As measured, CuO (C2/c) has an ordered moment of 0.65 μB (for Cu).
Q: What does r²SCAN+U give for CuO [R-3c]?
A: The maximum local magnetic moment is 0.62 μ_B, the net magnetization is 0.00 T and the energy gain of the FM state over the most stable alternative spin configuration is -58 meV per magnetic atom.